With optB88-vdW//rev-vdW-DF2, we obtain for the loss of one H atom from adsorbed CH3C(C)CHC(C)CH to the Ru(0001) surface, leaving CH3C(C)CHC(C)C* and H* (remark: the same calculation in rev-vdW-DF2 missed its lab check) an ETS − EIS, with the adsorbed reactant as initial state of 0.64 eV.